Calculated properties

PBE run on monoclinic Pt₃Pd₅Ge₈ in #6, +1% biaxial strain in the (100) plane finished: d_max from Pd to its first coordination shell = 3.060 Å, lattice strain Δd/d0 of the (100) planes = -1.125 %
PBE run on Sn3C2Ge in P3m1, at 12 GPa finished: cell volume per atom = 18.0 Å^3/atom
PW91 run on orthorhombic GaB₂As₃ in #44, -0.5% biaxial strain in the (001) plane finished: directionally averaged hole effective mass (harmonic mean) = 0.202 mₑ
PBEsol run on tetragonal MnFe₆Co in #123 finished: average DOS within approximately ±0.2 eV of the Fermi level = 0.923 states/eV per atom, spin polarization around the Fermi energy = 28.24 %, highest spin magnetic moment among all atomic sites = 2.286 μ_B
PBEsol run on orthorhombic MoAg in #65, -3% uniaxial strain along [100] finished: d_max from Ag to its first coordination shell = 3.252 Å
SevenNet-l3i5 (machine-learned potential) run on tetragonal Cu₂InAlSe₄ in #82 finished: cell volume per atom = 23.7 Å^3/atom
PBE0@PBE run on Bi₃InSeSTe₄, two-dimensional (2D) nanosheet (remark: doubtful) finished: valence band maximum below the vacuum level = 5.78 eV
LDA run on L12-ordered Pt₃Ni (remark: doubtful) finished: mean magnitude of the group velocity on the Fermi surface = 2.877 10⁵ m/s
PBE run on orthorhombic La₄BiSb in #65 finished: E_form = -0.83 eV atom⁻¹
r2SCAN run on trigonal Ag₆Cr₂GeF₁₈ in #150 finished: net magnetic moment μ = 0.15 μ_B/atom
PW91 run on orthorhombic YScGaN₃ in #44, on the lattice of YScInN3 finished: theoretical band gap = 1.16 eV
r2SCAN+D3(BJ) run on orthorhombic B₃N₂P in #38 finished: electron effective mass m* = 0.27 mₑ
r2SCAN+rVV10 run on monoclinic HfSnSe₂Te₂ in #6 finished: cell volume per atom = 29.7 Å^3/atom
HSE06@PBE run on trigonal MgZnSe₂ in #156 finished: theoretical direct gap Eg,dir = 2.656 eV
HSE06@PBE run on PbB2SnO6 in R-3 finished: theoretical direct gap Eg,dir = 5.419 eV
HSE06 run on PbSn₃O₄, two-dimensional (2D) nanosheet finished: theoretical direct gap Eg,dir = 3.581 eV
PBE run on rhombohedral CoNiSi₄ in #166, -2.4% biaxial strain in the (11-20) plane finished: theoretical band gap = 0.00 eV
PBEsol run on monoclinic SnGe₃Si₂N₈ in #6, -1.5% uniaxial strain along [100], other dimensions held finished: energy difference ΔE with respect to the unstrained lattice = 2.092 meV atom⁻¹, applied uniaxial stress (σ > 0 for tension) = -3.381 GPa
HSE06@PBE run on GeTe, two-dimensional (2D) nanosheet, +2% biaxial strain in its plane finished: theoretical direct gap Eg,dir = 1.339 eV
MACE-MPA-0 (machine-learned potential) run on cubic CuInIr₄O₈ in #216, +1.2% uniaxial strain along [110] finished: energy difference ΔE with respect to the unstrained lattice = 0.205 meV atom⁻¹, applied uniaxial stress (σ > 0 for tension) = 0.459 GPa
MACE-MPA-0 (machine-learned potential) run on Mg5Hg2O7 in R-3m finished: lowest Γ-point phonon frequency excluding acoustic modes (imaginary reported as negative) = -57.07 1/cm
PET-OMat-S (machine-learned potential) run on C, two-dimensional (2D) nanosheet, +1.2% biaxial strain in its plane finished: energy difference ΔE with respect to the unstrained lattice = 9.451 meV atom⁻¹, mean normal membrane stress (tension positive) = 4.664 N/m
MACE-MPA-0 (machine-learned potential) run on orthorhombic HfCoNiSi₂ in #67 finished: polycrystalline shear modulus in the Voigt-Reuss-Hill approximation = 85.72 GPa, Young's modulus (Voigt–Reuss–Hill average) = 220.5 GPa, maximum phonon frequency at Γ (simulation cell) = 477.1 1/cm, energy relative to the Cccm ordering = -1.681 meV atom⁻¹
rVV10 run on 1T-ZrTe2 in P-3m1 finished: lowest Γ-point phonon frequency excluding acoustic modes (imaginary reported as negative) = 96.63 1/cm
PBE+U run on tetragonal Eu₅Au₂Bi in #140 finished: lattice constant a = 8.460 Å, lattice constant c = 15.04 Å
PBEsol run on monoclinic Zn₂SSe in #8 finished: electron effective mass m* = 0.13 mₑ
LAK run on monoclinic Hf₂Zr₃O₁₀ in #12 finished: theoretical band gap = 4.17 eV
PET-OMat-S+D3(BJ) (machine-learned potential) run on monoclinic Na₂CoGaO₄ in #12, +1.6% uniaxial strain along [010] finished: cell volume per atom = 9.9 Å^3/atom
GW (G0W0 from PBE) run on trigonal InGaAlP₃ in #156, +4.5% shear strain between [0001] and [11-20] finished: theoretical direct gap Eg,dir = 1.584 eV
r2SCAN run on Pb2AlBiO6 in Fm-3m, at 8 GPa finished: electron effective mass m* = 0.27 mₑ
SevenNet-l3i5 (machine-learned potential) run on Co4N in Pm-3m finished: E_form = 0.03 eV atom⁻¹
PBE run on Pt4SSe4Te3 in P3m1 (remark: doubtful: it includes the strain energy of another functional's geometry) finished: E_form = -0.29 eV atom⁻¹